| compound | symmetry | case | theory | result |
|---|---|---|---|---|
| Ba3Al2Sn3 | P21/m | neutral Sn vacancy (3-fold site), 32-atom cell | r²SCAN | mean outward shift of the defect site's first shell of neighbours 0.115 Å; largest shift of a host atom 0.507 Å |
| Rh₃CoRu₃Ti | Pmm2 | - | MS0 | magnetic moment 0.21 μB per atom |